First-principles data

harmonic transition-state theory on r2SCAN+rVV10//rev-vdW-DF2 run on reaction Cu(dmap)2* → Cu(CH3N(CH3)CH2CH(CH2)O)(dmap)* + H* on Al-terminated θ-CuAl2(001) precovered with 5.5 CH3 per nm², 1.83 nm² cell, dmap: 1-dimethylamino-2-propoxide (remark: the same calculation in rev-vdW-DF2 missed its lab check on clean surfaces' barriers; the surface itself rearranges; the layer rearranges into a higher form than its reference, and a lower one may exist; may be too fast, as any rise to the separated fragments isn't counted) finished: log10(k1/s⁻¹), forward step, T = 200 °C = -3.3, log10(k1/s⁻¹), forward step, T = 300 °C = -0.5, log10(k1/s⁻¹), forward step, T = 400 °C = 1.5, log10 γ (reaction probability per gas-phase collision with the surface, no blocking by the layer, 300 °C) = 0.0
harmonic transition-state theory on optB88-vdW//rev-vdW-DF2 run on Ta(NH3)Br4* → Ta(NH2)Br4* + H* on the N-terminated ε-TaN(10-11) surface (remark: the same calculation in rev-vdW-DF2 missed its lab check on barriers; a reactant or product has no intact minimum) finished: log10(k1/s⁻¹), forward step, T = 200 °C = 1.7, log10(k1/s⁻¹), forward step, T = 300 °C = 3.7, log10(k1/s⁻¹), forward step, T = 400 °C = 5.0
harmonic transition-state theory on r2SCAN+rVV10//rev-vdW-DF2 run on reaction (MeCp)* → cyclo[C(CH2)CHCHCHCH]* + H* on Si-terminated PtSi(011) (axes b < a < c) (remark: the same calculation in rev-vdW-DF2 missed its lab check on barriers; the barrier may be too low, as DFT didn't follow the whole path) finished: log10(k1/s⁻¹), forward step, T = 200 °C = 4.4, log10(k1/s⁻¹), forward step, T = 300 °C = 6.0, log10(k1/s⁻¹), forward step, T = 400 °C = 7.2, log10 of the reverse reaction rate per site in s⁻¹ at unit coverages and 300 °C = -2.2
harmonic transition-state theory on r2SCAN+rVV10//rev-vdW-DF2 run on the reaction AlHF* → AlH* + F* on Ru(0001) (remark: the same calculation in rev-vdW-DF2 missed its lab check on barriers) finished: log10(k1/s⁻¹), forward step, T = 200 °C = -9.1, log10(k1/s⁻¹), forward step, T = 300 °C = -5.3, log10(k1/s⁻¹), forward step, T = 400 °C = -2.5, log10 of the reverse reaction rate per site in s⁻¹ at unit coverages and 300 °C = 10.4
harmonic transition-state theory on rev-vdW-DF2 run on dissociation of adsorbed CF into C* and F* on Mo(110) (remark: this method missed its lab check on barriers) finished: log10(k1/s⁻¹), forward step, T = 200 °C = 6.4, log10(k1/s⁻¹), forward step, T = 300 °C = 7.5, log10(k1/s⁻¹), forward step, T = 400 °C = 8.3, log10 of the reverse reaction rate per site in s⁻¹ at unit coverages and 300 °C = -5.5
harmonic transition-state theory on RPBE//rev-vdW-DF2 run on reaction CoCp2* + H* → Co(Cp)* + CpH* on Al/Co-terminated CoAl(110) (remark: the program warned about an electronic state; the path may rise further; a lower path, on which other bonds change too, may exist; only an estimate, as no saddle converged) finished: log10 of the forward rate constant in s⁻¹ at 200 °C, per site at unit coverages = -1.1, log10 of the forward rate constant in s⁻¹ at 300 °C, per site at unit coverages = 1.4, log10 of the forward rate constant in s⁻¹ at 400 °C, per site at unit coverages = 3.1
harmonic transition-state theory on optB88-vdW//rev-vdW-DF2 run on reaction RuCl* → Ru* + Cl* on Al-terminated RuAl(100) precovered with 5.6 CH3 per nm², in-plane cell area 1.07 nm² (remark: the same calculation in rev-vdW-DF2 missed its lab check on clean surfaces' barriers) finished: log10(k1/s⁻¹), forward step, T = 200 °C = 12.0, log10(k1/s⁻¹), forward step, T = 300 °C = 12.1, log10(k1/s⁻¹), forward step, T = 400 °C = 12.2, log10 of the reverse reaction rate per site in s⁻¹ at unit coverages and 300 °C = 10.0
harmonic transition-state theory on optB88-vdW//rev-vdW-DF2 run on BHF* dissociation to BF* + H* at the (111) surface of iridium (remark: the same calculation in rev-vdW-DF2 missed its lab check on barriers; the saddle is mainly another motion than the bond's breaking) finished: log10(k1/s⁻¹), forward step, T = 200 °C = 11.5, log10(k1/s⁻¹), forward step, T = 300 °C = 11.6, log10(k1/s⁻¹), forward step, T = 400 °C = 11.7, log10 of the reverse reaction rate per site in s⁻¹ at unit coverages and 300 °C = 0.7
harmonic transition-state theory on optB88-vdW//rev-vdW-DF2 run on reaction (Cp)* → cyclo[CCHCHCHCH]* + H* on Ni/Si-terminated NiSi(111) precovered with 13.0 Si per nm², in-plane cell area 1.16 nm² (remark: the same calculation in rev-vdW-DF2 missed its lab check on clean surfaces' barriers) finished: log10(k1/s⁻¹), forward step, T = 200 °C = 2.7, log10(k1/s⁻¹), forward step, T = 300 °C = 4.9, log10(k1/s⁻¹), forward step, T = 400 °C = 6.5, log10 of the reverse reaction rate per site in s⁻¹ at unit coverages and 300 °C = 1.1
harmonic transition-state theory on rev-vdW-DF2 run on dissociation of adsorbed CH2NC into adsorbed CH2 and CN on the Si-terminated CoSi2(111) surface (remark: this method missed its lab check on barriers) finished: log10(k1/s⁻¹), forward step, T = 200 °C = 2.9, log10(k1/s⁻¹), forward step, T = 300 °C = 4.8, log10(k1/s⁻¹), forward step, T = 400 °C = 6.2, log10 of the reverse reaction rate per site in s⁻¹ at unit coverages and 300 °C = 2.5
harmonic transition-state theory on optB88-vdW//rev-vdW-DF2 run on the reaction CH2C* → CH2* + C* on Al-terminated Al3Ta(110) (remark: the same calculation in rev-vdW-DF2 missed its lab check on barriers) finished: log10(k1/s⁻¹), forward step, T = 200 °C = -5.4, log10(k1/s⁻¹), forward step, T = 300 °C = -2.1, log10(k1/s⁻¹), forward step, T = 400 °C = 0.1, log10 of the reverse reaction rate per site in s⁻¹ at unit coverages and 300 °C = 4.5
harmonic transition-state theory on RPBE//rev-vdW-DF2 run on the reaction BCl2* → BCl* + Cl* on Ni(111) finished: log10(k1/s⁻¹), forward step, T = 200 °C = 11.2, log10(k1/s⁻¹), forward step, T = 300 °C = 11.4, log10(k1/s⁻¹), forward step, T = 400 °C = 11.5, log10 of the reverse reaction rate per site in s⁻¹ at unit coverages and 300 °C = 3.9